Q: What does r²SCAN give for an O atom (bonded to 2 In, 1 Ga and 1 Zn; 3.22 Å from the defect) at interstitial H (charge -1; as a hydroxyl; nearest metals Ga at 2.4 Å, In at 2.5 Å, In at 2.8 Å, In at 3.2 Å and Zn at 3.3 Å) in non-crystalline InGaZnO₄ formed by cooling at 3 kelvin per picosecond (remark: not checked against measurements; a learned potential made the glass; it may ionize in a larger cell; metals trap two of the electrons, and in HSE06 such forms are almost never as stable as charge +1; includes a lasting rearrangement of the glass; without the cell's charged background, about 0.2 eV higher per unit of positive charge; with the core hole its sign may differ)?
A: The O 1s XPS binding energy shift (initial-state approximation) referenced to the mean of all O sites in the defect-free film is 0.28 eV and the initial-state O 1s core-level binding energy shift relative to the same atom in the defect-free structure is 0.10 eV.

Q: What does r²SCAN give for an O atom (bonded to 2 In, 1 Ga and 1 Zn; 3.05 Å from the defect) at an O vacancy holding two H (charge +2; as one H on metal and a hydroxyl; the missing O was bonded to 1 In, 1 Ga and 2 Zn; nearest metals In at 2.0 Å, Zn at 2.2 Å, Zn at 2.4 Å, Ga at 2.6 Å and Zn at 3.5 Å) in a-InGaZnO (In:Ga:Zn = 1:1:2) (remark: not checked against measurements; a learned potential made the glass; includes a lasting rearrangement of the glass; without the cell's charged background, about 0.2 eV higher per unit of positive charge; with the core hole its sign may differ)?
A: The O 1s XPS binding energy shift (initial-state approximation) referenced to the mean of all O sites in the defect-free film is 0.31 eV and the initial-state O 1s core-level binding energy shift relative to the same atom in the defect-free structure is 0.02 eV.

Q: What does r²SCAN give for an O atom (bonded to 1 In and 2 Zn; 3.63 Å from the defect) at an O vacancy holding one H (charge +1; as H on metal; the missing O was bonded to 2 In, 1 Ga and 1 Zn; nearest metals In at 1.8 Å, Zn at 2.2 Å, Ga at 2.2 Å, In at 2.5 Å and Zn at 3.4 Å) in a-InGaZnO (In:Ga:Zn = 1:3:6) (remark: not checked against measurements; a learned potential made the glass; includes a lasting rearrangement of the glass; without the cell's charged background, about 0.2 eV higher per unit of positive charge; with the core hole its sign may differ)?
A: The O 1s XPS binding energy shift (initial-state approximation) referenced to the mean of all O sites in the defect-free film is -0.50 eV and the initial-state O 1s core-level binding energy shift relative to the same atom in the defect-free structure is -0.06 eV.

Task: estimate the r²SCAN result for an O atom (bonded to 3 In and 1 Ga; 3.60 Å from the defect) at interstitial H (charge -1; as a hydroxyl; nearest metals Zn at 2.4 Å, In at 2.7 Å, In at 2.8 Å, Ga at 2.9 Å and In at 3.1 Å) in a-InGaZnO (In:Ga:Zn = 2:2:1) (remark: not checked against measurements; a learned potential made the glass; metals trap two of the electrons, and in HSE06 such forms are almost never as stable as charge +1; without the cell's charged background, about 0.2 eV higher per unit of positive charge; with the core hole its sign may differ).
Answer: O 1s XPS binding energy shift (initial-state approximation) referenced to the mean of all O sites in the defect-free film 0.47 eV and initial-state O 1s core-level binding energy shift relative to the same atom in the defect-free structure 0.01 eV

Task: estimate the r²SCAN result for an O atom (bonded to 2 Ga and 1 Zn; to 2 Ga and 2 Zn without the defect; 2.78 Å from the defect) at an O vacancy holding two H (charge +2; as one H on metal and a hydroxyl; the missing O was bonded to 1 Ga and 3 Zn; nearest metals Ga at 1.7 Å, Zn at 2.1 Å, Zn at 2.2 Å, Zn at 2.7 Å and Ga at 3.0 Å) in amorphous In-Ga-Zn oxide (In:Ga:Zn = 1:3:2) (remark: not checked against measurements; a learned potential made the glass; includes a lasting rearrangement of the glass; without the cell's charged background, about 0.2 eV higher per unit of positive charge; with the core hole its sign may differ).
Answer: O 1s XPS binding energy shift (initial-state approximation) referenced to the mean of all O sites in the defect-free film 0.55 eV and initial-state O 1s core-level binding energy shift relative to the same atom in the defect-free structure 0.50 eV

Task: estimate the r²SCAN result for an O atom (bonded to 3 In; to 4 In without the defect; 2.80 Å from the defect) at an O vacancy (charge +2; the missing O was bonded to 2 In, 1 Ga and 1 Zn; nearest metals Ga at 2.1 Å, In at 2.4 Å, In at 2.5 Å, Zn at 2.7 Å and In at 3.0 Å) in a-InGaZnO (In:Ga:Zn = 4:2:3) (remark: not checked against measurements; a learned potential made the glass; without the cell's charged background, about 0.2 eV higher per unit of positive charge; with the core hole its sign may differ).
Answer: O 1s XPS binding energy shift (initial-state approximation) referenced to the mean of all O sites in the defect-free film 0.48 eV and initial-state O 1s core-level binding energy shift relative to the same atom in the defect-free structure 0.23 eV

Task: estimate the r²SCAN result for an O atom (bonded to 2 In and 1 Zn; 2.75 Å from the defect) at interstitial H (charge -1; as H on metal; nearest metals In at 1.8 Å, In at 2.1 Å, In at 2.9 Å, In at 2.9 Å and In at 3.2 Å) in a-InGaZnO (In:Ga:Zn = 10:1:1) (remark: not checked against measurements; a learned potential made the glass; usually not the lowest form at this charge; without the cell's charged background, about 0.2 eV higher per unit of positive charge; with the core hole its sign may differ).
Answer: O 1s XPS binding energy shift (initial-state approximation) referenced to the mean of all O sites in the defect-free film -0.57 eV and initial-state O 1s core-level binding energy shift relative to the same atom in the defect-free structure -0.04 eV

Q: What does r²SCAN give for an O atom (bonded to 2 Ga and 2 Zn; 3.39 Å from the defect) at interstitial H (charge -1; as a hydroxyl; nearest metals Ga at 2.4 Å, Ga at 2.7 Å, In at 2.7 Å, Ga at 2.8 Å and Ga at 3.1 Å) in a-InGaZnO (In:Ga:Zn = 2:1:1) (remark: not checked against measurements; a learned potential made the glass; the structure isn't a minimum in HSE06; it may ionize in a larger cell; metals trap two of the electrons, and in HSE06 such forms are almost never as stable as charge +1; without the cell's charged background, about 0.2 eV higher per unit of positive charge; with the core hole its sign may differ)?
A: The O 1s XPS binding energy shift (initial-state approximation) referenced to the mean of all O sites in the defect-free film is 0.34 eV and the initial-state O 1s core-level binding energy shift relative to the same atom in the defect-free structure is -0.07 eV.

Task: estimate the r²SCAN result for an O atom (bonded to 2 Ga and 1 Zn; 2.77 Å from the defect) at an O vacancy holding one H (charge +1; as H on metal; the missing O was bonded to 2 Ga and 2 Zn; nearest metals Ga at 1.9 Å, Zn at 2.0 Å, Zn at 2.3 Å, Ga at 2.4 Å and Ga at 3.2 Å) in a-GaZnO (Ga:Zn = 5:1) (remark: not checked against measurements; a learned potential made the glass; without the cell's charged background, about 0.2 eV higher per unit of positive charge; with the core hole its sign may differ).
Answer: O 1s XPS binding energy shift (initial-state approximation) referenced to the mean of all O sites in the defect-free film 0.54 eV and initial-state O 1s core-level binding energy shift relative to the same atom in the defect-free structure 0.15 eV

Q: What does r²SCAN give for an O atom (bonded to 1 In, 1 Ga and 1 Zn; 2.68 Å from the defect) at interstitial H (charge -1; as H on metal; nearest metals In at 1.8 Å, In at 2.0 Å, In at 3.0 Å, Ga at 3.0 Å and Zn at 3.2 Å) in a-InGaZnO (In:Ga:Zn = 2:1:2) (remark: not checked against measurements; a learned potential made the glass; usually not the lowest form at this charge; without the cell's charged background, about 0.2 eV higher per unit of positive charge; with the core hole its sign may differ)?
A: The O 1s XPS binding energy shift (initial-state approximation) referenced to the mean of all O sites in the defect-free film is -0.57 eV and the initial-state O 1s core-level binding energy shift relative to the same atom in the defect-free structure is -0.07 eV.

Task: estimate the r²SCAN result for an O atom (bonded to 2 In and 2 Zn; 3.24 Å from the defect) at an O vacancy holding one H (charge -1; as H on metal; the missing O was bonded to 4 Zn; nearest metals Zn at 1.9 Å, Zn at 2.1 Å, Zn at 2.1 Å, Zn at 2.8 Å and Zn at 3.0 Å) in a-InGaZnO (In:Ga:Zn = 1:1:4) (remark: not checked against measurements; a learned potential made the glass; it may ionize in a larger cell; metals trap two of the electrons, and in HSE06 such forms are almost never as stable as charge +1; without the cell's charged background, about 0.2 eV higher per unit of positive charge; with the core hole its sign may differ).
Answer: O 1s XPS binding energy shift (initial-state approximation) referenced to the mean of all O sites in the defect-free film 0.20 eV and initial-state O 1s core-level binding energy shift relative to the same atom in the defect-free structure -0.24 eV

Task: estimate the r²SCAN result for an O atom (bonded to 3 Ga; 2.33 Å from the defect) at an O vacancy holding two H (charge 0; as two H on metals; the missing O was bonded to 4 Ga; nearest metals Ga at 1.8 Å, Ga at 2.1 Å, Ga at 2.2 Å, Ga at 2.3 Å and Ga at 3.2 Å) in amorphous form of Ga₂O₃ (remark: not checked against measurements; a learned potential made the glass; with the core hole its sign may differ).
Answer: O 1s XPS binding energy shift (initial-state approximation) referenced to the mean of all O sites in the defect-free film 0.51 eV and initial-state O 1s core-level binding energy shift relative to the same atom in the defect-free structure 0.18 eV